Simulation summary

crystal  case  theory  remark  result
gaseous 4-ClC6H4NH2  name: 4-chloroaniline  binary-encounter-Bethe (BEB) theory on Hartree-Fock orbitals with an ωB97M-V threshold  not checked against measurements  Maxwellian EII rate coefficient at kT_e = 2 eV 7.2e-16 m³/s; Maxwellian EII rate coefficient at kT_e = 3 eV 4.6e-15 m³/s; Maxwellian EII rate coefficient at kT_e = 5 eV 2.5e-14 m³/s; Maxwellian EII rate coefficient at kT_e = 10 eV 1.2e-13 m³/s
a-In–Ga–Zn–O with cation ratio In:Ga:Zn = 1:2:1  In atom (neighbours O at 2.16, 2.20, 2.21, 2.24, 2.32 and 2.34 Å; nearest metal Ga at 3.06 Å; 2.68 Å from the defect) at an O vacancy holding one H (charge 0; as H on metal; the missing O was bonded to 1 In and 2 Ga; nearest metals In at 1.7 Å, Ga at 1.8 Å, In at 2.7 Å, Ga at 2.8 Å and Ga at 3.3 Å)  r2SCAN  not checked against measurements; a learned potential made the glass; it may ionize in a larger cell; this method's Ga and In couplings were 30 to 70% too small in two measured radicals; the isotropic part lacks core polarization; this form is never the stable one in HSE06  ¹¹⁵In isotropic hyperfine coupling constant 167 MHz; ¹¹⁵In hyperfine coupling tensor principal component (smallest in magnitude) 167 MHz; intermediate-magnitude principal value of the ¹¹⁵In hyperfine tensor 167 MHz; principal ¹¹⁵In hyperfine coupling constant of greatest magnitude 168 MHz